DFT results

H2O adsorbed on a full inhibitor layer of 3-hexyne (bound by hexyne → C6H9* + ½ H2; 3.3 per nm²) on clean Mo(110) surface (1.54 nm² surface unit cell) was studied in transition-state theory on r2SCAN+rVV10 (remark: this method missed its lab check on layers' densities and losses), where its Arrhenius activation energy of molecular desorption (250 °C) equals 0.45 eV, its log10 of the prefactor of molecular desorption in s⁻¹ (250 °C) equals 16.8, its log10 of the rate constant of molecular desorption in s⁻¹ (150 °C) equals 11.4 and its log10 of the rate constant of molecular desorption in s⁻¹ (250 °C) equals 12.4.
Within transition-state theory on r2SCAN+rVV10, dichlorobis(cyclopentadienyl)hafnium adsorbed on a full inhibitor layer of bis(dimethylamino)dimethylsilane (bound by SiMe2(NMe2)2 + H* → SiC4H12N* + C2H7N; 1.7 per nm²) on a-HfO2 (6.7 OH/nm²) (1.19 nm² surface unit cell) (remark: not checked against measurements; one patch of a glass that a learned potential made; with estimated vibrations) is found to have a Arrhenius activation energy of molecular desorption (250 °C) of 0.55 eV, a log10 of the prefactor of molecular desorption in s⁻¹ (250 °C) of 17.6, a log10 of the rate constant of molecular desorption in s⁻¹ (150 °C) of 11.0 and a log10 of the rate constant of molecular desorption in s⁻¹ (250 °C) of 12.3.
MoCl5 adsorbed on a full inhibitor layer of butanoic acid (bound by nPrCOOH → C4H7O* + O* + ½ H2; 4.0 per nm²) on clean W(110) surface (1.48 nm² surface unit cell) was studied in transition-state theory on rev-vdW-DF2//r2SCAN+rVV10 (remark: not checked against measurements; with estimated vibrations), where its Arrhenius activation energy of molecular desorption (400 °C) equals 1.04 eV, its log10 of the rate constant of molecular desorption in s⁻¹ (250 °C) equals 8.7, its log10 of the rate constant of molecular desorption in s⁻¹ (400 °C) equals 10.9 and its log10 of the rate constant of molecular desorption in s⁻¹ (550 °C) equals 12.3.
Bis(ethylcyclopentadienyl)ruthenium adsorbed on a full inhibitor layer of butanoic acid (bound by nPrCOOH + OH* → C4H7O2* + H2O; 0.7 per nm²) on model SiOCH: methylated a-SiO2, 2.8 Si-CH3 nm⁻², 1.4 OH nm⁻² (1.45 nm² surface unit cell) was studied in transition-state theory on HSE06-D3(BJ)//r2SCAN+rVV10 (remark: not checked against measurements; one patch of a glass that a learned potential made; the slab may have a lower form; with estimated vibrations), where its Arrhenius activation energy of molecular desorption (250 °C) equals 0.66 eV, its log10 of the rate constant of molecular desorption in s⁻¹ (150 °C) equals 10.3, its log10 of the rate constant of molecular desorption in s⁻¹ (250 °C) equals 11.9 and its log10 of the rate constant of molecular desorption in s⁻¹ (350 °C) equals 12.9.
Within transition-state theory on optB88-vdW//r2SCAN+rVV10, WCl5 adsorbed on a full inhibitor layer of bis(dimethylamino)dimethylsilane (bound by SiMe2(NMe2)2 + H* → SiC4H12N* + C2H7N; 1.8 per nm²), less one molecule per cell, on a-Al2O3 (7.2 OH/nm²) (1.11 nm² surface unit cell) (remark: not checked against measurements; one patch of a glass that a learned potential made; the slab has a lower form; with estimated vibrations) is found to have a Arrhenius activation energy of molecular desorption (400 °C) of 1.75 eV, a log10 of the rate constant of molecular desorption in s⁻¹ (250 °C) of 1.2, a log10 of the rate constant of molecular desorption in s⁻¹ (400 °C) of 5.0 and a log10 of the rate constant of molecular desorption in s⁻¹ (550 °C) of 7.3.
TiCl4 adsorbed on a full inhibitor layer of butanethiol (bound by BuSH → C4H9S* + ½ H2; 5.7 per nm²), less one molecule per cell, on clean Ru(0001) surface (1.57 nm² surface unit cell) was studied in transition-state theory on r2SCAN+rVV10 (remark: not checked against measurements; each molecule is taken to wait as the bound ion; it binds more strongly between the inhibitors; the adsorbed precursor is ionized, so this holds only at about one per cell; with estimated vibrations), where its Arrhenius activation energy of molecular desorption (250 °C) equals 0.96 eV, its log10 of the prefactor of molecular desorption in s⁻¹ (250 °C) equals 16.2, its log10 of the rate constant of molecular desorption in s⁻¹ (150 °C) equals 4.7, its log10 of the rate constant of molecular desorption in s⁻¹ (250 °C) equals 6.9 and its log10 of the rate constant of molecular desorption in s⁻¹ (350 °C) equals 8.4.
Tetrakis(tert-butoxo)hafnium adsorbed on β-Si3N4(0001) with 6.0 OH and 6.0 NH per nm² (1.50 nm² cell) was studied in transition-state theory on HSE06-D3(BJ)//r2SCAN+rVV10 (remark: not checked against measurements; the slab has a lower form), where its Arrhenius activation energy of molecular desorption (250 °C) equals 0.99 eV, its log10 of the rate constant of molecular desorption in s⁻¹ (150 °C) equals 9.6 and its log10 of the rate constant of molecular desorption in s⁻¹ (250 °C) equals 11.8.
Within transition-state theory on r2SCAN+rVV10, (cyclopentadienyl)tris(dimethylamido)hafnium adsorbed on a full inhibitor layer of pivalic acid (bound by tBuCOOH → C5H9O2* + ½ H2; 3.4 per nm²), less one molecule per cell, on clean Cu(111) surface (1.48 nm² surface unit cell) (remark: not checked against measurements; the inhibitors move aside, over an unknown barrier; with estimated vibrations) is found to have a Arrhenius activation energy of molecular desorption (250 °C) of 1.21 eV, a log10 of the prefactor of molecular desorption in s⁻¹ (250 °C) of 19.1, a log10 of the rate constant of molecular desorption in s⁻¹ (150 °C) of 4.7, a log10 of the rate constant of molecular desorption in s⁻¹ (250 °C) of 7.4 and a log10 of the rate constant of molecular desorption in s⁻¹ (350 °C) of 9.3.
Within transition-state theory on optB88-vdW//r2SCAN+rVV10, MoCl5 adsorbed on a full inhibitor layer of butylphosphonic acid (bound by BuPO3H2 + OH* → PC4H10O3* + H2O; 4.7 per nm²), less one molecule per cell, on a-Ta2O5 (4.7 OH/nm²) (1.27 nm² surface unit cell) (remark: not checked against measurements; one patch of a glass that a learned potential made; the reference layer relaxed to a lower form; the slab has a lower form; with estimated vibrations) is found to have a Arrhenius activation energy of molecular desorption (400 °C) of 1.13 eV, a log10 of the rate constant of molecular desorption in s⁻¹ (250 °C) of 6.0, a log10 of the rate constant of molecular desorption in s⁻¹ (400 °C) of 8.4 and a log10 of the rate constant of molecular desorption in s⁻¹ (550 °C) of 10.0.
Within transition-state theory on ωB97M-V//r2SCAN+rVV10, tricarbonyl(trimethylenemethane)ruthenium adsorbed on a full inhibitor layer of bis(dimethylamino)dimethylsilane (bound by SiMe2(NMe2)2 + H* → SiC4H12N* + C2H7N; 2.0 per nm²), less one molecule per cell, on a-TiO2 (4.1 OH/nm²) (1.46 nm² surface unit cell) (remark: not checked against measurements; one patch of a glass that a learned potential made; with estimated vibrations) is found to have a Arrhenius activation energy of molecular desorption (250 °C) of 0.75 eV, a log10 of the rate constant of molecular desorption in s⁻¹ (150 °C) of 8.6, a log10 of the rate constant of molecular desorption in s⁻¹ (250 °C) of 10.3 and a log10 of the rate constant of molecular desorption in s⁻¹ (350 °C) of 11.5.
Bis(cyclopentadienyl)cobalt adsorbed on a full inhibitor layer of acetylacetone (enol) (bound by Hacac → C5H7O2* + ½ H2; 2.7 per nm²), less one molecule per cell, on bare Co(0001) (1.47 nm² cell) was studied in transition-state theory on rev-vdW-DF2//r2SCAN+rVV10 (remark: not checked against measurements; with estimated vibrations), where its Arrhenius activation energy of molecular desorption (250 °C) equals 1.18 eV, its log10 of the rate constant of molecular desorption in s⁻¹ (150 °C) equals 4.3, its log10 of the rate constant of molecular desorption in s⁻¹ (250 °C) equals 7.0 and its log10 of the rate constant of molecular desorption in s⁻¹ (350 °C) equals 8.8.
Within transition-state theory on optB88-vdW//r2SCAN+rVV10, RuO4 adsorbed on a full inhibitor layer of acetylacetone (enol) (bound by Hacac → C5H7O2* + ½ H2; 3.4 per nm²) on pristine TiN(100) (1.78 nm² surface unit cell) (remark: not checked against measurements; each molecule is taken to wait as the bound ion; it binds more strongly between the inhibitors; its electronic state is in doubt; the adsorbed precursor is ionized, so this holds only at about one per cell; with estimated vibrations) is found to have a Arrhenius activation energy of molecular desorption (250 °C) of 1.43 eV, a log10 of the rate constant of molecular desorption in s⁻¹ (150 °C) of -1.6, a log10 of the rate constant of molecular desorption in s⁻¹ (250 °C) of 1.6 and a log10 of the rate constant of molecular desorption in s⁻¹ (350 °C) of 3.8.